Calculated properties

monoclinic Cu3Mn(PO4)4 (No. 6) by r2SCAN+U -> avg. Bader vol. (Cu) 10.1 Å^3, avg. Bader vol. (Mn) 8.5 Å^3, avg. Bader vol. (P) 2.8 Å^3, avg. Bader vol. (O) 14.9 Å^3
orthorhombic Pd2IrTe2 (No. 72) by r2SCAN -> avg. Bader vol. (Pd) 18.0 Å^3, avg. Bader vol. (Ir) 18.3 Å^3, avg. Bader vol. (Te) 22.0 Å^3
BaMnRhAs2 (I-4m2) by r2SCAN -> avg. Bader vol. (Ba) 26.4 Å^3, avg. Bader vol. (Mn) 12.6 Å^3, avg. Bader vol. (Rh) 20.1 Å^3, avg. Bader vol. (As) 25.0 Å^3
tetragonal Sc2TaMn5B2 (No. 127) by r2SCAN -> avg. Bader vol. (Sc) 10.4 Å^3, avg. Bader vol. (Ta) 18.1 Å^3, avg. Bader vol. (Mn) 13.9 Å^3, avg. Bader vol. (B) 11.1 Å^3
monoclinic Na2ThSnTe4 (No. 10) by r2SCAN+rVV10 -> avg. Bader vol. (Na) 10.3 Å^3, avg. Bader vol. (Th) 24.2 Å^3, avg. Bader vol. (Sn) 25.4 Å^3, avg. Bader vol. (Te) 48.0 Å^3
trigonal RbKHgF6 (No. 156) by r2SCAN -> avg. Bader vol. (Rb) 23.3 Å^3, avg. Bader vol. (K) 19.5 Å^3, avg. Bader vol. (Hg) 14.0 Å^3, avg. Bader vol. (F) 15.0 Å^3
monoclinic KBCl4 (No. 11) by r2SCAN+rVV10 -> avg. Bader vol. (K) 20.9 Å^3, avg. Bader vol. (B) 2.5 Å^3, avg. Bader vol. (Cl) 32.0 Å^3
tetragonal Ag6ZnSb (No. 123) by r2SCAN -> avg. Bader vol. (Ag) 17.8 Å^3, avg. Bader vol. (Zn) 14.5 Å^3, avg. Bader vol. (Sb) 22.2 Å^3
monoclinic Sr4AuIn (No. 15) by r2SCAN -> avg. Bader vol. (Sr) 28.7 Å^3, avg. Bader vol. (Au) 51.4 Å^3, avg. Bader vol. (In) 73.9 Å^3
monoclinic Ba3PdBi (No. 11) by r2SCAN+rVV10 -> avg. Bader vol. (Ba) 35.6 Å^3, avg. Bader vol. (Pd) 42.9 Å^3, avg. Bader vol. (Bi) 60.4 Å^3
monoclinic Na2MnPuS4 (No. 10) by r2SCAN -> avg. Bader vol. (Na) 9.2 Å^3, avg. Bader vol. (Mn) 12.1 Å^3, avg. Bader vol. (Pu) 18.5 Å^3, avg. Bader vol. (S) 30.4 Å^3
Cs3Ag3As2 (R-3m) by r2SCAN+rVV10 -> avg. Bader vol. (Cs) 36.8 Å^3, avg. Bader vol. (Ag) 26.1 Å^3, avg. Bader vol. (As) 34.2 Å^3
orthorhombic BaHo2CoO5 (No. 62) by r2SCAN+U -> avg. Bader vol. (Ba) 22.5 Å^3, avg. Bader vol. (Ho) 12.6 Å^3, avg. Bader vol. (Co) 9.6 Å^3, avg. Bader vol. (O) 13.0 Å^3
rhombohedral Ag2PbHgCl6 (No. 146) by r2SCAN+rVV10 -> avg. Bader vol. (Ag) 19.6 Å^3, avg. Bader vol. (Pb) 24.2 Å^3, avg. Bader vol. (Hg) 20.2 Å^3, avg. Bader vol. (Cl) 28.6 Å^3
monoclinic Sc2Zr (No. 15) by r2SCAN -> avg. Bader vol. (Sc) 16.1 Å^3, avg. Bader vol. (Zr) 40.2 Å^3
rhombohedral SrNi2Ir (No. 160) by r2SCAN -> avg. Bader vol. (Sr) 20.5 Å^3, avg. Bader vol. (Ni) 16.7 Å^3, avg. Bader vol. (Ir) 25.2 Å^3
rhombohedral MgCd3(CO3)4 (No. 148) by r2SCAN -> avg. Bader vol. (Mg) 4.8 Å^3, avg. Bader vol. (Cd) 14.1 Å^3, avg. Bader vol. (C) 3.0 Å^3, avg. Bader vol. (O) 13.2 Å^3
orthorhombic LaYbS3 (No. 63) by r2SCAN -> avg. Bader vol. (La) 20.7 Å^3, avg. Bader vol. (Yb) 14.3 Å^3, avg. Bader vol. (S) 28.2 Å^3
tetragonal Cu2GaAlSe4 (No. 121) by r2SCAN -> avg. Bader vol. (Cu) 15.1 Å^3, avg. Bader vol. (Ga) 14.8 Å^3, avg. Bader vol. (Al) 6.6 Å^3, avg. Bader vol. (Se) 30.5 Å^3
orthorhombic Ba2Mg5Sn3 (No. 72) by r2SCAN -> avg. Bader vol. (Ba) 30.7 Å^3, avg. Bader vol. (Mg) 14.8 Å^3, avg. Bader vol. (Sn) 54.1 Å^3
ZrTi2Ni6 (P-1) by r2SCAN -> avg. Bader vol. (Zr) 12.7 Å^3, avg. Bader vol. (Ti) 9.5 Å^3, avg. Bader vol. (Ni) 14.0 Å^3
triclinic C20H44N4NiO4P2S4 (No. 2) by r2SCAN+rVV10 -> avg. Bader vol. (S) 32.0 Å^3
cubic NiPdZn2 (No. 225) by r2SCAN -> avg. Bader vol. (Ni) 12.5 Å^3, avg. Bader vol. (Pd) 16.5 Å^3, avg. Bader vol. (Zn) 11.2 Å^3
orthorhombic BaBe2(BO3)2 (No. 70) by r2SCAN -> avg. Bader vol. (Ba) 23.9 Å^3, avg. Bader vol. (Be) 1.4 Å^3, avg. Bader vol. (B) 1.5 Å^3, avg. Bader vol. (O) 15.0 Å^3
La8Co2Rh3 (C2/m) by r2SCAN -> avg. Bader vol. (La) 29.4 Å^3, avg. Bader vol. (Co) 25.7 Å^3, avg. Bader vol. (Rh) 31.2 Å^3
tetragonal Ba2RhCuN (No. 123) by r2SCAN+rVV10 -> avg. Bader vol. (Ba) 26.6 Å^3, avg. Bader vol. (Rh) 25.6 Å^3, avg. Bader vol. (Cu) 29.5 Å^3, avg. Bader vol. (N) 12.6 Å^3
orthorhombic PdSe2 by r2SCAN+rVV10 -> avg. Bader vol. (Pd) 18.8 Å^3, avg. Bader vol. (Se) 23.4 Å^3
KHgICl2 (P21/m) by r2SCAN+rVV10 -> avg. Bader vol. (K) 22.7 Å^3, avg. Bader vol. (Hg) 24.9 Å^3, avg. Bader vol. (I) 55.4 Å^3, avg. Bader vol. (Cl) 31.7 Å^3
monoclinic Ba4Sn2Bi5 (No. 10) by r2SCAN+rVV10 -> avg. Bader vol. (Ba) 30.4 Å^3, avg. Bader vol. (Sn) 37.4 Å^3, avg. Bader vol. (Bi) 43.3 Å^3
monoclinic C22H17N (No. 5) by r2SCAN+rVV10 -> avg. Bader vol. (C) 11.1 Å^3, avg. Bader vol. (H) 6.6 Å^3, avg. Bader vol. (N) 10.6 Å^3
rhombohedral Li4PaHf3S8 (No. 166) by r2SCAN -> avg. Bader vol. (Li) 3.6 Å^3, avg. Bader vol. (Pa) 19.3 Å^3, avg. Bader vol. (Hf) 13.4 Å^3, avg. Bader vol. (S) 26.8 Å^3
trigonal LaYTeO6 (No. 163) by r2SCAN -> avg. Bader vol. (La) 19.7 Å^3, avg. Bader vol. (Y) 12.7 Å^3, avg. Bader vol. (Te) 8.5 Å^3, avg. Bader vol. (O) 15.6 Å^3